Calculated properties

We ran r2SCANh on tetragonal zircon BiVO4 (I41/amd) and found that its calculated widest gap near the Fermi level is 3.704 eV and its calculated gap between filled and empty levels is 3.704 eV.

We ran MACE-MPA-0 (machine-learned potential) on BrS5Sn3Te2Zr (Cm) (distant pair) and found that its interaction energy of the pair (negative for attraction) is 0.002 eV.

We ran DFT-HSE06 on a neutral missing Pd atom (v_Pd) (site 3 of 4) in Ca2Pd9Zr (P4/mmm) (cell size N_atoms = 24) and found that its density of states within about 0.4 eV of the Fermi level is 0.273 states/eV per atom.

When the (100) surface plane of AlCuZn2 (I4/mmm) (7.5 Å thick) is calculated with rev-vdW-DF2 (remark: doubtful), the density of states within about 0.2 eV of the Fermi level is 0.430 states/eV per atom.

When PdPt3P2Te6 (C2/m) is calculated with r2SCAN+D3(BJ)-ATM, the energy of formation is -0.30 eV/atom.

When the (100) surface plane of CuNb6Ni (I4/mmm) (9.3 Å thick) is calculated with DFT-r2SCAN, the mean distance to the nearest neighbour is 2.660 Å, the distance between the film's outermost nuclei is 7.069 Å and the shortest distance between two atoms is 2.514 Å.

We ran HLE17 on the (11-20) surface plane of C4Hf2TaV (R-3m) (6.3 Å thick) and found that its work function is 4.17 eV.

When Al4Zr2C5 (R-3m) is calculated with r2SCAN+SOC, the density of states within about 0.4 eV of the Fermi level is 0.138 states/eV per atom.

When Co incorporated on the Ir sublattice (Co_Ir) in AuIr2Ti2 (P4/mbm) (site fraction 1/12) is calculated with DFT-HSE06 (remark: doubtful: it includes the strain energy of another functional's geometry), the substitution energy is 1.61 eV.

When HgLiTe2Tl (C2/m) is calculated with rev-vdW-DF2, the calculated band gap is 0.66 eV.

When the (100) surface plane of MnSb2Sr (P4/nmm) (4.4 Å thick) is calculated with DFT-PBEsol (remark: not the ground state), the work function is 3.95 eV.

We ran PBEsol+DMFT on RuSi3Sr (I4mm) and found that its largest lasting moment of a d shell in the paramagnet is 0.068 μB, its largest instantaneous moment of a d shell is 1.388 μB and its mass enhancement of the quasiparticles is 1.057.

We ran DFT-HSE06 on the (111) surface plane of L12 MgPt3 (9.0 Å thick) and found that its work function is 4.87 eV.

We ran HISS on a neutral B vacancy in Ti2Ir6B (Fm-3m) (36-atom cell) and found that its density of states within about 0.4 eV of the Fermi level is 0.228 states/eV per atom.

We ran DFT-HSE06 on Al2MgSe2Te2 (C2) and found that its calculated band gap is 2.80 eV.

We ran EAM (force field) on Co2FeNi2 (I4mm) (remark: without LO-TO splitting) and found that its top optical phonon is 295 cm-1.

We ran DFT-r2SCAN on vanadium incorporated on the Nb sublattice in Nb2O7Sr3 (I4/mmm) (site fraction 1/4) and found that its density of states within about 0.4 eV of the Fermi level is 0.197 states/eV per atom, its spin polarisation near the Fermi level is 4.42 %, its net spin moment of the cell is 3.081 μB and its largest spin moment on one atom is 1.862 μB.

When the (001) surface plane of Cu2HfS2Se (C2/m) (6.6 Å thick) is calculated with r2SCAN+rVV10, the electron affinity is 3.66 eV.

We ran GFN1-xTB (tight binding) on ordered Ag2Cd0.5Hg0.5Br4 (Amm2) and found that its volume is 33.6 Å³/atom.

We ran PET-MAD-S 1.6 (machine-learned potential) on Ag incorporated on the Pd sublattice (Ag_Pd) in CoFeP2Pd2 (P-4m2) (site fraction 1/8) and found that its substitution energy is 1.27 eV.

When the (11-20) surface plane of Al4AsN2P (P3m1) (8.8 Å thick) is calculated with DFT-PBEsol, the electron affinity is 3.87 eV.

We ran PET-OMat-S (machine-learned potential) on Cu2HfPd5 (I4/mmm) (remark: without LO-TO splitting) and found that its top optical phonon is 211 cm-1.

We ran DFT-r2SCAN on As2C2Nb5Ti (Amm2) and found that its mean distance from Ti to its 2 nearest neighbours is 2.083 Å.

We ran HSE12s on C4CrHf2Ti (C2/m) and found that its density of states within about 0.2 eV of the Fermi level is 0.196 states/eV per atom, its spin polarisation near the Fermi level is 54.01 % and its largest spin moment on one atom is 2.383 μB.